## ScFe4Si2 (P42/mnm), (001) surface, 3.7 Å film
HISS results
remark: doubtful
calculated band-gap energy: 0.32 eV

## Sc-Pd-In compound ScPd2In7 (No. 139), (100) surface, film 6.8 angstroms in thickness
HSE06 hybrid DFT results
calculated band-gap energy: 0.00 eV

## Ag-Al compound Ag4Al5 (No. 2), (100) surface, film 16.1 angstroms in thickness
HSE06 hybrid DFT results
calculated band-gap energy: 0.00 eV

## Pt4S3Se5 (Cm), sheet, 1 layer
r²SCAN+D3(BJ) results
calculated band-gap energy: 1.66 eV

## Ti3Mo5 (C2/m), (010) surface, 11.2 Å film
DFT (PBEsol) results
calculated band-gap energy: 0.00 eV

## IrNi5 (C2/m), (110) surface, 12.8 Å film
r2SCAN meta-GGA results
calculated band-gap energy: 0.00 eV

## Cd5S2Se3 (I-4m2), (100) surface, 8.5 Å film
HSEsol results
calculated band-gap energy: 2.25 eV

## vanadium aluminum oxide (VAlO3) (No. 11), (110) surface, film 10.4 angstroms in thickness
DFT (PBEsol) results
remark: not the ground state
calculated band-gap energy: 0.00 eV

## Zr-Cu compound Zr8Cu (No. 139), (001) surface, film 8.4 angstroms in thickness
DFT-LDA results
calculated band-gap energy: 0.00 eV

## Co2Ni3Al2 (C2/m)
PBEsol+DMFT results
calculated band-gap energy: 0.00 eV

## indium manganese zirconium sulfide (In2MnZr2S6) (No. 12), (010) surface, film 16.3 angstroms in thickness
AM05 results
remark: not the ground state
calculated band-gap energy: 0.41 eV

## Sc2Ni2Si (Immm), (100) surface, 3.9 Å film
HSE06 hybrid DFT results
calculated band-gap energy: 0.00 eV